Computed values

At the r2SCAN with HSE06 band edges level, the Mg interstitial (Mgᵢ) in HfSiO₄ (hafnium orthosilicate) in I4₁/amd (with the pure elements as reservoirs) (remark: a lower state may be missing; not checked against measurements) shows a formation energy with the Fermi level at midgap of 0.49 eV and a defect charge state q (E_F at midgap) of 2 e.

According to B2GP-PLYP-D3(BJ)//ωB97X-D3(BJ), the gas-phase bond fission of BaCl₂ yielding BaCl + Cl (remark: not checked against measurements) has a bond dissociation energy D_0 of 4.86 eV.

According to HSE06, In on Zn's site in wurtzite ZnO in P63mc (remark: a further charge may be stable; this method missed its lab check) has a max. stable charge state q of 1 e and a lowest stable charge state of 0.00 e.

At the r2SCAN level, an O vacancy near the interface of SiO2 on 4H-SiC(11-20) (3.1 Å into the amorphous SiO2 from interface 1, at a site bonded to 2 Si) (remark: one site in one model; shallow levels aren't counted) shows a stable charge state q for all Fermi levels in the 4H-SiC gap of 0.00 e.

According to RPBE on r2SCAN geometries, Mg_Au at the unstable stacking fault along the 1/6[11-2] slip path on (111) in Au (gold) in Fm-3m (remark: not checked against measurements) has an E_seg at the site nearest the fault plane, negative for binding of 0.027 eV and a ΔE_seg (most favorable site near the fault, negative = segregation favored) of -0.009 eV.

At the LAK ΔSCF on r2SCAN geometries level, an O atom (neighbours In at 2.11 Å (which has 6 O), In at 2.11 Å (6 O), In at 2.16 Å (6 O), In at 2.35 Å (6 O)) in In₂O₃ in the amorphous state (defect-free, quenched sample 4) (remark: not checked against measurements; a learned potential made the glass) shows a ΔBE(O 1s) relative to the O mean in the defect-free film of 0.05 eV.

According to r2SCAN+rVV10 on rescaled rev-vdW-DF2 geometries, Si in place of one Co atom 0.2 Å below the Al/Co-terminated CoAl(110) surface (remark: the same calculation in rev-vdW-DF2 missed its lab check on pure metals; the slab may have a lower magnetic state) has a substitution energy of Si for Co relative to solid Si and ferromagnetic bulk Co of 0.03 eV and an energy of the impurity at this site relative to the same kind of site 4.1 Å deep (negative means more stable here) of -2.19 eV.

According to optB88-vdW//rev-vdW-DF2, adsorbed SiCl₂F on the silicon-terminated (210) surface of HfSi (indexed with b < c < a) (remark: the same calculation in rev-vdW-DF2 missed its lab check) has a formation energy w.r.t. HF(g) + SiH₄(g) + HCl(g) + H₂(g) of -4.75 eV.

At the r2SCAN on HSE06 geometries level, W incorporated on the Hf sublattice (W_Hf) in baddeleyite-type hafnia (charge -2, spin 1, about C1 symmetry, nucleus: Hf with 7 O at 2.01 to 2.27 Å, 3.19 Å from the atom with the most spin) (remark: this charge is never the stable one) shows a site spin magnetisation (Voronoi-cell integration) of 0.003 electrons.

At the optB88-vdW//rev-vdW-DF2 level, adsorbed CHCH₂CHC on Rh(211) (remark: the same calculation in rev-vdW-DF2 missed its lab check) shows an E_f (vs. CH₄(g), H₂(g)) of 3.40 eV.

According to r2SCAN ΔSCF on r2SCAN+rVV10 geometries, a surface Ru atom (bonded to 9 Ru, and to I of the adsorbate; 1.2 Å below the adsorbate-free surface's top heavy atom; one of 2 alike) beside intact adsorbed TiI4 on Ru(0001) with a quarter monolayer of atomic oxygen adsorbed at hcp hollows in a (2×2) arrangement (coverage 0.99 per nm²) (remark: its lab check passed, but had no case like this; partly dissociated, with a bond stretched by over 18%; at best metastable, as a reacted form is lower; a bond of the surface opens) has a Ru 3d5/2 core-level binding energy relative to E_F (calibrated against one experimental peak) of 279.56 eV, a ruthenium 3d5/2 core-electron binding energy shift (ΔCEBE) from the same level in the substrate of -0.44 eV, an initial-state contribution to the substrate-referenced ruthenium 3d5/2 binding-energy shift of -0.39 eV and a relaxation contribution to the Ru 3d5/2 chemical shift with respect to the substrate peak of -0.05 eV.

According to r2SCAN+rVV10, the etch step *Ti + *OH + HCl(g) → *Ti-Cl + H2O(g) (HCl turning OH into H2O) on TiN(111), with a full layer of O in the places of the next N, and H on one O in three (0.93 nm² cell) (remark: a structure isn't fully relaxed) has a q_Bader(O, reacting atom) at the TS of -1.28 e, a q_Bader(Cl, reacting atom) at the TS of -0.66 e and a q_Bader(H, reacting atom) at the TS of 0.64 e.

According to r2SCAN, Ag (elemental silver) in Fm-3m (in shear on (001) along [100], other stresses relaxed) has a stored elastic energy under 1.4% shear deformation of 0.4 meV/atom, a stored elastic energy under 3.5% shear deformation of 2.7 meV/atom, a stored elastic energy under 7% shear deformation of 10.5 meV/atom, a stored elastic energy under 8.8% shear deformation of 15.6 meV/atom, a stored elastic energy under 10.5% shear deformation of 21.0 meV/atom and a stored elastic energy under 11.4% shear deformation of 23.6 meV/atom.

According to PBE0-D3(BJ)//ωB97X-D3(BJ), the gas-phase reaction HN(CH3)2 + cyclo[OSiH2OSiH2OSiH2] → CH3N(CH3)SiH2OSiH2OSiH2OH (second reactant: a molecular model of a siloxane ring of three Si; surface modeled: silica) (remark: not checked against measurements) has an enthalpy of activation at 298 K (singlet pathway, from separated reactants) of 73.5 kJ mol⁻¹.

At the r2SCAN level, a Zn atom (neighbours O at 1.90, 1.98, 1.99 and 2.20 Å; nearest metal Zn at 3.06 Å; 2.6 Å from the defect) at interstitial H (charge +1; as a hydroxyl; nearest metals Zn at 2.6 Å, In at 2.6 Å, In at 2.7 Å, Zn at 2.9 Å and Zn at 3.1 Å) in low-density a-InGaZnO₄ (ρ = 5.24 g/cm³) (remark: not checked against measurements; a learned potential made the glass; without the cell's charged background, about 0.2 eV higher per unit of positive charge; with the core hole its sign may differ) shows an initial-state Zn 1s core-level shift (CLS) from the mean Zn binding energy in the defect-free film of 0.24 eV and an initial-state Zn 1s core-level binding energy shift relative to the same atom in the defect-free structure of 0.54 eV.

At the optB88-vdW//rev-vdW-DF2 level, the reaction SiHN(CH3)2* → SiN(CH3)2* + H* on Si-terminated NbSi2(10-12) (remark: not checked against measurements) shows an energy of reaction with all species adsorbed separately of -0.23 eV.